DFT results

PdAg [I41/amd] by r2SCAN → resistivity at 300 K 2.9 μΩ cm
SnTi2Mg [P4/mmm] by PBEsol → resistivity at 300 K 25.9 μΩ cm
ZnCuNiY [R3m] by PBEsol → resistivity at 300 K 13.6 μΩ cm
Ta3ZrSi2 [Fmm2] by PBEsol → resistivity at 300 K 31.4 μΩ cm
Ti5MoAl2C4 [P3m1] by r2SCAN → resistivity at 300 K 40.1 μΩ cm
CuCaSi2 [P63/mmc] by PBEsol → resistivity at 300 K 20.8 μΩ cm
InRh4HfMg2 [P4/mmm] by r2SCAN → resistivity at 300 K 5.5 μΩ cm
CuAuPt2 [P4mm] by PBEsol → resistivity at 300 K 8.3 μΩ cm
TiSiTa2C4 [P2/m], lattice fixed to that of TiAlTa2C4 by r2SCAN → resistivity at 300 K 29.3 μΩ cm
Al7Nb [P2/m] by PBEsol → resistivity at 300 K 17.7 μΩ cm
Pd2Cu [P63/mmc] by r2SCAN → resistivity at 300 K 6.9 μΩ cm
Cu3Si [P4/mmm] by PBEsol → resistivity at 300 K 5.2 μΩ cm [measured: Cu3Si (phase not stated): resistivity = 53 μΩ cm (film, 293 K)]
Au2Zr3Ti3 [R32] by PBEsol → resistivity at 300 K 42.0 μΩ cm
RuNi3Si8 [Pm-3m], +2.4% biaxial strain in the (001) plane, other dimensions held by r2SCAN → resistivity at 300 K 14.3 μΩ cm
CuRu7 [Cmm2] by r2SCAN → resistivity at 300 K 36.4 μΩ cm
B27-TiB by PBEsol → resistivity at 300 K 15.2 μΩ cm [measured: resistivity = 40 μΩ cm (rhombic)]
Ru2YSrSi2 [P4mm], lattice fixed to that of LaYRu2Si2 by PBEsol → resistivity at 300 K 65.5 μΩ cm
Al3Cu2Rh [P-3m1] by r2SCAN → resistivity at 300 K 7.9 μΩ cm
LaScSe2 [R-3m] by r2SCAN → resistivity at 300 K 31.6 μΩ cm
Ca2Ir3Si [R-3m] by r2SCAN → resistivity at 300 K 71.8 μΩ cm
Pd5In [P-62m] by r2SCAN → resistivity at 300 K 9.1 μΩ cm
AuPdPtLa [Pmmm] by r2SCAN → resistivity at 300 K 14.4 μΩ cm
CaOs2As2 [I4/mmm] by PBEsol → resistivity at 300 K 35.9 μΩ cm
Ni2HfLaGe2 [P-3m1] by r2SCAN → resistivity at 300 K 47.9 μΩ cm